Within r2SCAN+rVV10, a substitutional In impurity at the Sn site (In_Sn) in Cd2HfSnO6 (R3) (site fraction 1/4) (remark: doubtful: the moment doesn't fit the electron count, so bands are partly filled on this k-mesh) is found to have a net spin moment of the cell of 0.855 μB and a largest spin moment on one atom of 0.064 μB.
Within r2SCAN+rVV10, a substitutional Al impurity at the Mn site (Al_Mn) in MnSe (I-4m2) (site fraction 1/16) (remark: doubtful: the moment doesn't fit the electron count, so bands are partly filled on this k-mesh) is found to have a net spin moment of the cell of 4.412 μB and a largest spin moment on one atom of 4.347 μB.
Within hybrid DFT (HSE06), a neutral native O interstitial (O_i) in BaEuFe2O5 (P4/mmm) (36-site supercell) (remark: not the ground state) is found to have a net spin moment of the cell of 62.48 μB and a largest spin moment on one atom of 6.051 μB.
Within DFT (LDA), P substituting for Se (site 4 of 4) in Ga3Se2S (P3m1) (1 in 12) (remark: doubtful) is found to have a net spin moment of the cell of 0.000 μB and a largest spin moment on one atom of 0.000 μB.
Within DFT (r2SCAN), a substitutional Zr impurity at the Fe site (Zr_Fe) in CuAl2-type FeGe2 (site fraction 1/8) (remark: doubtful) is found to have a net spin moment of the cell of 11.01 μB.
Within TASK, a substitutional W impurity at the Ba site (W_Ba) in B8 BaO (site fraction 1/18) (remark: doubtful: the moment doesn't fit the electron count, so bands are partly filled on this k-mesh) is found to have a net spin moment of the cell of 3.249 μB and a largest spin moment on one atom of 1.871 μB.
A neutral vacancy on the Mg sublattice (V_Mg) (next to 1 As and 3 P) in CaMg2PAs (P3m1) (30-site supercell) was studied in DFT (r2SCAN) (remark: doubtful), where its net spin moment of the cell equals 0.333 μB and its largest spin moment on one atom equals 0.045 μB.
A neutral vacancy on the Li sublattice (V_Li) in LiNi2IO6 (R3) (40-site supercell) was studied in SCAN+rVV10, where its net spin moment of the cell equals 1.001 μB and its largest spin moment on one atom equals 1.664 μB.